Calculated properties

gas-phase reaction Cu(P(CH3)3)Cp → Cu(P(CH3)3) + Cp
functional: a collision-limit estimate on CCSD(T)//PBE0-D3(BJ) with Lindemann falloff
remark: not checked against measurements
log10(k_max / s⁻¹) at 300 °C in 100 Pa N2, with k_max an upper bound on the rate constant: -17.2

CH3CH2OH(ads) → CH3CHOH(ads) + H(ads) on Rh(111) at a F precoverage of 9.9 nm⁻², 1.01 nm² cell
functional: rev-vdW-DF2
remark: this method missed its lab check on clean surfaces' barriers; includes a transfer of charge that depends on the cell, and is probably overstated
Ea,rev (from separately adsorbed products): 1.22 eV

Pd2Al3 (space group No. 164), D513 structure, in shear on (10-11) along [-12-10], other stresses relaxed
functional: RPBE
remark: the indices depend on the axes' setting, which may be turned 180° about c from the usual one
shear stress (true) at 1.4% applied shear strain: 0.93 GPa
shear stress (true) at 3.5% applied shear strain: 2.29 GPa
shear stress (true) at 7% applied shear strain: 4.38 GPa
shear stress (true) at 10.5% applied shear strain: 6.35 GPa
shear stress (true) at 14% applied shear strain: 8.09 GPa
shear stress (true) at 17.5% applied shear strain: 9.54 GPa

Ni (space group No. 225), unsupported 3-nm-thick nanosheet with (111) faces, made, 15 atomic layers, 300 K, current along [10-1]
functional: r2SCAN on rescaled PBEsol geometries
remark: not checked against measurements
ballistic-limit G/W: 59.2 G₀/nm
G_ballistic/A: 1.52 ×10¹⁵ S/m²
specific ballistic conductance (G/A) divided by its bulk value: 0.898
conductivity normalised by its bulk value at the same constant τ: 0.893
G↑/(G↑ + G↓) in the ballistic limit (↑ = majority spin): 36 %